First-principles data

Within B3LYP-D4/C-PCM with no outer waters, [Cu(HS)(H2O)] in water (linear, singlet; ligand, in any protonation state: sulfide) is found to have a bond length from Cu to HS of 2.159 Å and a r(Cu–O_water) of 1.956 Å.